First-principles data

CuAl (C2/m), Co on Al's site, the 4i Al site whose nearest neighbor is Cu at 2.50 Å, cell with β = 125° / PBEsol + defect scattering theory (remark: not checked against measurements; the functionals differ widely) / orientationally averaged specific residual resistivity (dilute limit): 20.9 μΩ cm per at.%
CoSi₂ (Fm3̄m), interstitial S / RPBE + defect scattering theory (remark: not checked against measurements) / dρ_0/dc (c → 0): 7.39 μΩ cm per at.%
NiAl (Pm-3m), Cl on Al's site / r2SCAN + defect scattering theory (remark: not checked against measurements) / dρ_0/dc (c → 0): 12.0 μΩ cm per at.%
TiSi₂ (Fddd), Sn replacing Ti, a < b < c axis setting / PBEsol + defect scattering theory (remark: not checked against measurements) / orientationally averaged specific residual resistivity (dilute limit): 37.0 μΩ cm per at.%
Mo₃Si (Pm3̄n), interstitial H / LAK + defect scattering theory (remark: not checked against measurements) / dρ_0/dc (c → 0): 1.15 μΩ cm per at.%
Mo₃Al (Pm3̄n), oxygen displaced off-center from the molybdenum lattice site / LAK + defect scattering theory (remark: not checked against measurements; another form has nearly the same energy) / dρ_0/dc (c → 0): 46.0 μΩ cm per at.%
Al3Sc (Pm-3m), Ag on Sc's site / r2SCAN + defect scattering theory (remark: not checked against measurements) / dρ_0/dc (c → 0): 19.9 μΩ cm per at.%
Al3Zr (I4/mmm), off-center Ni on Zr's site, D023 structure / r2SCAN + defect scattering theory (remark: not checked against measurements) / orientationally averaged specific residual resistivity (dilute limit): 48.2 μΩ cm per at.% / residual resistivity increase per at.% of defects along [100], dilute limit: 36.6 μΩ cm per at.% / residual resistivity increase per at.% of defects along [001], dilute limit: 71.4 μΩ cm per at.%
Au (Fm-3m), V on Au's site / RPBE + defect scattering theory (remark: may not be converged with the cell's size; spin-orbit coupling would change it) / dρ_0/dc (c → 0): 8.62 μΩ cm per at.%
Ni₂Al₃ (P3̄m1), interstitial O / PBEsol + defect scattering theory (remark: not checked against measurements; another form has nearly the same energy) / orientationally averaged specific residual resistivity (dilute limit): 16.3 μΩ cm per at.%
W (Im-3m), Al on W's site / RPBE + defect scattering theory (remark: spin-orbit coupling would change it) / dρ_0/dc (c → 0): 7.47 μΩ cm per at.%
Mo (Im3̄m), substitutional La impurity / r2SCAN + defect scattering theory / dρ_0/dc (c → 0): 5.60 μΩ cm per at.%
ZrSi₂ (Cmcm), interstitial Cl / PBEsol + defect scattering theory (remark: not checked against measurements; a host atom left its site as it relaxed; another form has nearly the same energy) / orientationally averaged specific residual resistivity (dilute limit): 60.3 μΩ cm per at.%
Zr2Si (I4/mcm), Si vacancy / LAK + defect scattering theory (remark: not checked against measurements) / orientationally averaged specific residual resistivity (dilute limit): 17.6 μΩ cm per at.%
Ru2Al3 (I4/mmm), W on Al's site, the 2a Al site / RPBE + defect scattering theory (remark: not checked against measurements) / orientationally averaged specific residual resistivity (dilute limit): 40.4 μΩ cm per at.%
RuAl (Pm3̄m), Cr replacing Al / RPBE + defect scattering theory (remark: not checked against measurements; it's magnetic in only some functionals) / dρ_0/dc (c → 0): 5.00 μΩ cm per at.%